Simulation summary

Compound; Symmetry; Case; Method; Remark; Smallest-magnitude principal component of A(²⁷Al) [MHz]; Intermediate-magnitude principal component of A(²⁷Al) [MHz]; Largest-magnitude principal component of A(²⁷Al) [MHz]
wurtzite AlN; P63mc, hexagonal; Al(N), charge 0, spin 1, about C3v symmetry, nucleus: Al with 4 Al at 2.29 to 2.33 Å, part of the defect and with the most spin; HSE06; the isotropic part lacks core polarization; 23.5; 23.5; -69.9
theta-Al2O3; -; Vac(Al), charge -1, spin 1, on the Al site with 4 O at a mean 1.77 Å, about C2h symmetry, nucleus: Al with 6 O at 1.89 to 1.96 Å, part of the defect, 3.61 Å from the atom with the most spin; HSE06; the isotropic part lacks core polarization; 0.26; -0.97; -1.00